Computed values

We ran MACE-MPA-0 (machine-learned potential) on HfZr2NbS8 in I4/mmm and found that its lowest zone-centre optic mode frequency (negative when imaginary) is -87.16 1/cm.
We ran PET-OMat-S (machine-learned potential) on Zr<sub>2</sub>Ru<sub>3</sub>CoSi<sub>2</sub>Ge in Amm2, no. 38 and found that its shear modulus (VRH average) is 75.59 GPa, its Hill-averaged Young's modulus is 200.0 GPa, its Voigt-Reuss-Hill Poisson ratio ν<sub>VRH</sub> is 0.323, its polycrystalline longitudinal sound velocity is 5.942 km s⁻¹, its polycrystalline shear wave velocity is 3.041 km s⁻¹ and its θ<sub>D</sub>^el is 409.4 K.
When La<sub>2</sub>Co<sub>4</sub>MgZn in Amm2, no. 38 (lattice parameters set to Sc<sub>2</sub>Co<sub>4</sub>MgZn values) is calculated with HISS, the computed energy gap is 0.00 eV.
We ran r²SCAN+D3(BJ) on C<sub>28</sub>H<sub>14</sub>Cl<sub>2</sub>N<sub>4</sub> in P-1, no. 2 (under biaxial strain of +2.25% in the (001) plane, other dimensions fixed) (remark: without LO-TO splitting) and found that its top zone-centre optical mode is 3201 1/cm.
When TaWMoCo<sub>5</sub> in Amm2, no. 38 is calculated with DFT-PBEsol, the K<sub>0</sub> is 274 GPa.
When ZrSe<sub>3</sub> in P2<sub>1</sub>/m, no. 11 is calculated with rev-vdW-DF2, the lowest photon energy hν with α ≥ 10 μm⁻¹ is 1.262 eV, the R(589 nm) is 35.91 %, the refractive index at 589 nm is 3.603, the k at 589 nm is 1.140, the refractive index at 193 nm is 1.203 and the k at 193 nm is 2.139.
We ran PBEsol+SOC on NpAu<sub>2</sub>Ge<sub>2</sub> in I4/mmm, no. 139 (remark: not the ground state) and found that its D(E) averaged from about 0.2 eV below to about 0.2 eV above E<sub>F</sub> is 1.537 states/eV per atom, its maximum local spin moment is 3.495 Bohr magnetons and its maximum absolute site-resolved orbital moment m<sub>orb</sub> is 3.795 Bohr magnetons.
We ran DFT-r2SCAN on CdHgSSe in R3m, no. 160 and found that its average volume per atom is 27.5 Å^3/atom.